crystal	space group	case	method	remark	result
underdense amorphous InGaZnO4 of density 4.75 g/cm³	-	Ga atom (bonded to 4 O; 3.48 Å from the defect) at interstitial H (charge +1; as a hydroxyl; nearest metals Zn at 2.4 Å, Ga at 2.5 Å, Zn at 2.7 Å, Zn at 3.3 Å and Zn at 3.3 Å)	r2SCAN	not checked against measurements; a learned potential made the glass; includes a lasting rearrangement of the glass; without the cell's charged background, about 0.2 eV higher per unit of positive charge; with the core hole its sign may differ	Ga 1s binding energy shift in the initial-state approximation, relative to the Ga mean in the pristine film 0.17 eV; Ga 1s binding energy shift in the initial-state approximation, relative to the same atom without the defect -0.20 eV
amorphous In2O3	-	In atom (with a share of the trapped electrons; neighbours O at 2.19, 2.21, 2.32, 2.36 and 2.38 Å; nearest metal In at 2.89 Å; 3.18 Å from the defect) at interstitial H (charge -1; as a hydroxyl; nearest metals In at 2.7 Å, In at 2.7 Å, In at 2.8 Å, In at 3.0 Å and In at 3.1 Å)	r2SCAN	such values missed their lab check, which had only other elements; a learned potential made the glass; it may ionize in a larger cell; metals trap two of the electrons, and in HSE06 such forms are almost never as stable as charge +1	¹¹⁵In nuclear quadrupole coupling constant (C_Q) -245 MHz; quadrupole asymmetry parameter η 0.57
HF2⁻-mediated Si–O bond scission in the SiO2 model cluster Si(OH)F2-OSiH3 in water	-	2 additional explicit water molecules, 1 M etchant, associative mechanism	ωB97M-V/SMD//B3LYP-D4	this method missed its lab check; the change with temperature is unreliable	maximum Gibbs energy rise from the reactants or any minimum to a later transition state at 80 °C 41.1 kJ/mol; log10 of the per-bond transition state theory rate in s⁻¹ at 80 °C in 1 M etchant 6.8
m-hafnia	-	tellurium atom occupying an oxygen lattice site, O site surrounded by 4 Hf atoms averaging 2.20 Å away, m_tot(q = +6) = 0 μB, m_tot(q = +5) = 1 μB	HISS	it has rearranged away from the named sites; one charge is never the lowest (negative U); an unsure charge correction; one vibration describes it poorly; the host also self-traps holes; such barriers missed their lab check, and real ones can be far lower	classical hole-capture energy barrier from the crossing of the configuration-coordinate curves, initial charge +5 0.04 eV; Marcus barrier for valence-band hole capture by the +5 charge state 0.03 eV
SiHMe3 adsorbed on bare TiN(111), ending in Ti	-	coverage 1.08 per nm², reacted: split into SiC3H7 (on Ti) and 3 × H (on Ti), 1 Si-H and 2 C-H bonds opened	rev-vdW-DF2	the same calculation in r2SCAN+rVV10 missed its lab check; other products may be lower	E_ads for reactive adsorption from the gas phase (negative if exothermic) -5.02 eV
clean W(110)	-	ordered monolayer of the alcohol C4H10O (R-OH → RO* + ½ H2, R = butyl), coverage 3.54 molecules nm⁻², 1 per surface cell	optB88-vdW on rev-vdW-DF2 geometries	this kind of calculation missed its lab check; such changes were mostly too negative; noisy by about 0.05 eV	work function shift ΔΦ on coating -1.98 eV
loss of F⁻ from TiF(NH2) on gas-phase electron attachment to leave neutral Ti(NH2)	-	-	B2GP-PLYP-D3(BJ)//ωB97X-D3(BJ)	not checked against measurements	0 K thermochemical threshold energy 3.16 eV
palladium silicide (Pd2Si)	P-62m	palladium self-interstitial	LAK + defect scattering theory	not checked against measurements; the crystal distorts easily, so it may depend on the cell; a host atom left its site as it relaxed; may depend on the cell's size; another form has nearly the same energy	isotropic average of the dilute-limit defect resistivity per at.% 44.3 μΩ cm per at.%
a-Al2O3 with an OH site density of 7.2 sites/nm²	-	inhibitor layer of chlorotrimethylsilane (bound by SiMe3Cl + H* → SiC3H9* + HCl), supercell area of 1.11 nm²	HSE06-D3(BJ)//r²SCAN+rVV10	r2SCAN+rVV10 missed its lab check on layers' densities and losses; one patch of a glass that a learned potential made; the slab has a lower form	saturated surface coverage, with filling stopped when sites run out or the energy gain per further molecule is more than 0.5 eV below that of the first 2.7 molecules per nm²
alpha-quartz SiO2	P3221	P on Si's site next to interstitial H, charge 0, C1 symmetry, local vibrational mode: the highest of 6, mainly a stretch of P-H	r2SCAN	-	wave number within the harmonic approximation 2442 1/cm; harmonic wavenumber with deuterium substituted for the hydrogen atom of the defect 1753 1/cm
(-111) face of β-ZrF4	-	reaction ZrCl2* + F* + HCl(g) → ZrCl3* + HF(g) at a top Zr atom (originally bonded to 6 F), cell area 1.80 nm²	rev-vdW-DF2//r²SCAN+rVV10	not checked against measurements; a state may be metastable	reaction energy ΔE for taking up the ligand 0.47 eV
the gas-phase ion-pair formation e⁻ + FeS2 → FeS⁺ + S⁻ + e⁻	-	-	r²SCAN-D4//ωB97X-D3(BJ)	not checked against measurements; a ground state's spin is unsure	0 K thermochemical threshold energy 8.93 eV
3C-silicon carbide	-	defect pair of a carbon vacancy and interstitial hydrogen, 3C polytype, charge 0, spin 1/2, about C2v symmetry, nucleus: C with 4 Si at 1.87 to 1.89 Å, 1.87 Å from the atom with the most spin, mean of 4 alike	PBEsol on HSE06 geometries	another electronic state than HSE06's	carbon-13 contact hyperfine coupling 4.42 MHz; dipolar ¹³C hyperfine coupling constant T (A∥ = a_iso + 2T) 0.09 MHz; Voronoi atomic spin population ρ 0.003 electrons
ZrO2 with the monoclinic P21/c structure, Tm acceptors on 12.5% of the cation sublattice, O-site vacancies (3.12%) providing charge compensation	-	cell and ions relaxed to zero stress, single Zr28Tm4O62 SQS cell	PBEsol	-	one third of the trace of the static dielectric tensor at fixed strain 19.4; smallest principal component of the clamped static dielectric tensor 17.0; intermediate principal clamped static permittivity ε^S 19.8; highest principal component of the static clamped-strain permittivity 21.6
isolated N⁰–Au⁰ atom pair	-	lowest state found, φ defined by V(r) = (Z_1Z_2e²/4πε_0r)φ(r)	scalar-relativistic r²SCAN	not checked against measurements	φ(r = 1.8 Å) -0.000512
Te-doped GaN (P63mc, 1.39% of N sites substituted, 6.1×10²⁰ cm⁻³)	-	neutral dopants in a periodic supercell, undoped r2SCAN lattice parameters	r2SCAN	the same calculation in HSE06 missed its lab check	spin-orbit-induced relative change in m*_opt of the undoped host at equivalent rigid-band electron doping 0.0 %
diamond cubic silicon	-	defect pair of substitutional boron and substitutional zinc, charge 0, spin 1/2, about Cs symmetry, nucleus: Si with 4 Si at 2.36 to 2.37 Å, 3.81 Å from the atom with the most spin, mean of 2 alike, the lower in isotropic coupling's size of 2 such	HSE06	the ground state is unsure; probably depends on the cell's size; the isotropic part lacks core polarization	isotropic hyperfine interaction with the ²⁹Si nucleus -6.34 MHz; ²⁹Si anisotropic hyperfine parameter b (with A∥ = a + 2b) -3.08 MHz
SiCl4 adsorbed on GaN(0001), Cl-terminated at θ = 3/4 with respect to top Ga	-	molecular adsorption, coverage 0.95 nm⁻²	HSE06-D3//r²SCAN+rVV10	not checked against measurements; the slab has an unscreened polarization field; a bond of the surface opens	Ead (negative values indicate attraction to the surface) -0.46 eV
the reaction Ti(CH3)* → Ti(CH2)* + H* on Si-terminated C49-TiSi2(021) (axes a < c < b)	-	-	RPBE//rev-vdW-DF2	the barrier may be too low, as DFT didn't follow the whole path	energy barrier for the surface reaction from the adsorbed initial state 1.06 eV
Ru/Si-terminated CsCl-type RuSi(110) with one Ru atom replaced by Ga at a depth of 2.2 Å	-	-	r²SCAN+rVV10 on rescaled rev-vdW-DF2 geometries	the same calculation in rev-vdW-DF2 missed its lab check on pure metals	E_form(Ga_Ru) with respect to GaH3(g) − 3/2 H2(g) and solid Ru 1.11 eV; impurity segregation energy, E(this site) − E(same site type 4.2 Å deep) -0.91 eV
Sc-doped polar orthorhombic HfO2 (Pca2₁) with Sc on 6.25% of cation sites and charge-compensating vacancies on 1.56% of O sites	-	(111) film, biaxial strain ε = -3%, one quasi-random cation arrangement in a Hf30Sc2O63 cell	PBEsol	not checked against measurements	cell length a 5.151 angstrom; b lattice parameter 4.963 angstrom; lattice parameter c 5.017 angstrom
m-zirconium dioxide	-	interstitial nitrogen, charge -2, spin 1/2, about C1 symmetry, nucleus: Zr with 7 O at 2.10 to 2.44 Å and 1 N at 2.17 Å, 2.17 Å from the atom with the most spin	PBEsol on HSE06 geometries	this charge is never the stable one	⁹¹Zr quadrupole coupling constant CQ 25.5 MHz; Voronoi atomic spin population ρ 0.015 electrons
amorphous In-Zn oxide (In:Zn = 1:3)	-	O atom (neighbours Zn at 1.95 Å (which has 4 O), Zn at 2.07 Å (4 O), Zn at 2.08 Å (4 O), In at 2.11 Å (5 O); 2.44 Å from the defect) at an O vacancy (charge 0; the missing O was bonded to 3 In and 1 Zn; nearest metals In at 2.0 Å, In at 2.0 Å, In at 2.7 Å, Zn at 2.7 Å and Zn at 2.9 Å)	LAK on r²SCAN geometries	such values missed their lab check; a learned potential made the glass; it may ionize in a larger cell	C_Q(¹⁷O) 2.01 MHz; quadrupole asymmetry parameter η 0.13
gas-phase reaction AlH3 + H2S → AlH2(SH) + H2	-	-	transition-state theory on CCSD(T)//PBE0-D3(BJ)	not checked against measurements; the barrier from the reactants' complex may be much higher	log10 of the pseudo-first-order rate constant in s⁻¹ at 100 Pa of co-reactant and 200 °C 2.6; log10 of the pseudo-first-order rate constant in s⁻¹ at 100 Pa of co-reactant and 300 °C 2.8; log10 of the pseudo-first-order rate constant in s⁻¹ at 100 Pa of co-reactant and 400 °C 3.0
MoO2Cl2 adsorbed on Mo(110) with an Cl precoverage of 8.0 nm⁻²	-	A = 1.12 nm²	r²SCAN+rVV10//rev-vdW-DF2	the same calculation in rev-vdW-DF2 missed its lab check on clean surfaces; the layer rearranges into a higher form than its reference, and a lower one may exist	adsorption energy, with more negative values meaning stronger binding -2.00 eV
(01-12) surface of α-AlF3 at its pentacoordinate site	-	reaction Al* + 3 F* + 2 HCl(g) → Al vacancy + AlFCl2(g) + 2 HF(g) at a top Al atom (originally bonded to 5 F), cell area 1.92 nm²	ωB97M-V//r²SCAN+rVV10	r2SCAN+rVV10 missed its lab check on which materials etch	ΔE_rxn per atom removed (overall reaction) 5.89 eV
NH2NH/Rh(111)	-	-	r²SCAN+rVV10//rev-vdW-DF2	the same calculation in rev-vdW-DF2 missed its lab check; the slab's lower magnetic state isn't used	ΔEf [NH3(g)/H2(g) reference] 0.42 eV
one He atom on free-standing monolayer h-BN with a four-atom hole (one N and its three neighbours) whose 6 rim atoms are replaced by O	-	-	transition-state theory on RPBE-D3(0) on r²SCAN+rVV10 geometries	not checked against measurements; rough, by a factor of ten or more; no tunnelling	log10 of the crossing frequency in s⁻¹ through a single pore from the gas at 1 bar, 25 °C 4.5; log10 of the crossing frequency in s⁻¹ through a single pore from the gas at 1 bar, 400 °C 6.1
gaseous Co(iPr-amd)⁻	-	quartet, anion of: (N,N'-diisopropylacetamidinato)cobalt	r²SCAN-D4//ωB97X-D3(BJ)	the doublet is spin-contaminated, so the true gap may differ much; a ground state's spin is unsure	electronic energy of the doublet relative to the quartet 0.34 eV
isolated Ca⁰–Rb⁰ atom pair	-	best candidate found for the electronic ground state	scalar-relativistic r²SCAN	-	energy spacing of the two most stable electronic configurations identified at an interatomic distance of 1 Å 0.47 eV; energy spacing of the two most stable electronic configurations identified at an interatomic distance of 1.2 Å 0.19 eV; energy spacing of the two most stable electronic configurations identified at an interatomic distance of 1.3 Å 0.40 eV; energy spacing of the two most stable electronic configurations identified at an interatomic distance of 1.4 Å 0.17 eV; energy spacing of the two most stable electronic configurations identified at an interatomic distance of 1.5 Å 0.04 eV; energy spacing of the two most stable electronic configurations identified at an interatomic distance of 1.6 Å 0.04 eV
the reaction C2H6* → 2 CH3* on Si-terminated CoSi2(111)	-	-	harmonic transition-state theory on optB88-vdW//rev-vdW-DF2	the same calculation in rev-vdW-DF2 missed its lab check on barriers; only an estimate, as no saddle converged	log10 of the forward rate constant in s⁻¹ at 200 °C -11.6; log10 of the forward rate constant in s⁻¹ at 300 °C -7.4; log10 of the forward rate constant in s⁻¹ at 400 °C -4.4; lg(k_rev/s⁻¹) at 300 °C, site-normalised, unit coverages -8.7; log₁₀ of the surface reaction probability per collision from the gas phase at 300 °C -19.1
Si-terminated IrSi(011) surface with one Si atom at 4.5 Å depth replaced by Ge	-	lattice constants ordered b < a < c	rev-vdW-DF2	this method missed its lab check on pure metals	substitutional formation energy E_form (Ge supplied by solid germanium, Si removed to solid silicon) 0.80 eV